Calculated properties

r2SCAN run on Y3Tl (R-3m, rhombohedral), Sn_Tl, (111)-oriented, in-plane biaxial strain of +0.75%, 1 of 9 sites doped finished: DOS near EF (about ±0.4 eV) = 1.243 states/eV per atom